DFT results

a collision-limit estimate on r2SCAN-D4//PBE0-D3(BJ) gives the gas-phase reaction TiCl4(PMe3) → TiCl4 + PMe3 (remark: not checked against measurements) a log10(k∞,max/s⁻¹) at 200 °C of 9.6, a log10(k∞,max/s⁻¹) at 300 °C of 11.1 and a log10(k∞,max/s⁻¹) at 400 °C of 12.2.
a collision-limit estimate on PBE0-D3(BJ) gives the gas-phase reaction [TiF4]2 → 2 TiF4 (remark: not checked against measurements; at the collision or kT/h limit) a log10(k∞,max/s⁻¹) at 200 °C of 13.0 and a log10(k∞,max/s⁻¹) at 300 °C of 13.1.
a collision-limit estimate on r2SCAN-D4//PBE0-D3(BJ) gives the gas-phase reaction Si(NMe2)3(hfac) → Si(NMe2)3 + hfac (hfac: hexafluoroacetylacetonato) (remark: not checked against measurements) a log10(k∞,max/s⁻¹) at 200 °C of -26.2, a log10(k∞,max/s⁻¹) at 300 °C of -17.8 and a log10(k∞,max/s⁻¹) at 400 °C of -11.8.
a collision-limit estimate on ωB97M(2)//PBE0-D3(BJ) predicts that the gas-phase reaction Hf(MeCp)(OtBu)3 → Hf(MeCp)(OtBu)2 + OtBu (remark: not checked against measurements) has a log10(k∞,max/s⁻¹) at 200 °C of -33.0, a log10(k∞,max/s⁻¹) at 300 °C of -23.6 and a log10(k∞,max/s⁻¹) at 400 °C of -17.0.
a collision-limit estimate on CCSD(T)//PBE0-D3(BJ) predicts that the gas-phase reaction MoF5(NH2) → MoF5 + NH2 (remark: not checked against measurements) has a log10(k∞,max/s⁻¹) at 200 °C of -5.2, a log10(k∞,max/s⁻¹) at 300 °C of -1.0 and a log10(k∞,max/s⁻¹) at 400 °C of 2.0.
a collision-limit estimate on r2SCAN-D4//PBE0-D3(BJ) gives the gas-phase reaction AlMe(OMe)2 → AlMe(OMe) + OMe (remark: not checked against measurements) a log10(k∞,max/s⁻¹) at 200 °C of -30.9, a log10(k∞,max/s⁻¹) at 300 °C of -22.2 and a log10(k∞,max/s⁻¹) at 400 °C of -16.1.
a collision-limit estimate on ωB97M-V//PBE0-D3(BJ) predicts that the gas-phase reaction TaOF3 → TaOF2 + F (remark: not checked against measurements) has a log10(k∞,max/s⁻¹) at 200 °C of -51.0, a log10(k∞,max/s⁻¹) at 300 °C of -39.0 and a log10(k∞,max/s⁻¹) at 400 °C of -30.6.
a collision-limit estimate on CCSD(T)//PBE0-D3(BJ) predicts that the gas-phase reaction PbF4 → PbF3 + F (remark: not checked against measurements) has a log10(k∞,max/s⁻¹) at 200 °C of -16.1, a log10(k∞,max/s⁻¹) at 300 °C of -10.2 and a log10(k∞,max/s⁻¹) at 400 °C of -6.1.